DFT results

## Cd2LuSbO6 in C2/m
r²SCAN results
mean bond length between the Cd site and its 5 nearest neighbours: 2.337 Å